With DFT (r2SCAN), we obtain for an O atom (bonded to 1 In and 2 Ga; 3.83 Å from the defect) at interstitial H (charge +1; as a hydroxyl; nearest metals In at 2.6 Å, Zn at 2.6 Å, Ga at 2.7 Å, In at 2.8 Å and Zn at 2.8 Å) in a-InGaZnO4 (low density, 5.24 g/cc) (remark: such values missed their lab check; a learned potential made the glass) an electric quadrupole coupling constant C_Q of the O-17 nucleus of 4.57 MHz and an EFG asymmetry parameter η of 0.87.